First-principles data

derived from the RPA on the spins' coupling (on r2SCAN+U's orbitals) run on Fe₂ScF₉ (space group P3̄m1) finished: ΔE_RPA = E(FM) − E(lowest antiparallel order) = 54 meV per magnetic atom
derived from the RPA on the spins' coupling (on r2SCAN+U's orbitals) run on Na₆Co₂O₅ (space group P4₂/mnm) finished: ΔE_RPA = E(FM) − E(lowest antiparallel order) = 88 meV per magnetic atom
derived from the RPA on the spins' coupling (on r2SCAN+U's orbitals) run on Sr₃Co₂O₅Br₂ (space group Ccce) finished: ΔE_RPA = E(FM) − E(lowest antiparallel order) = 226 meV per magnetic atom
derived from the RPA on the spins' coupling (on r2SCAN+U's orbitals) run on CsNiO2 (space group Fd-3m) finished: ΔE_RPA = E(FM) − E(lowest antiparallel order) = 457 meV per magnetic atom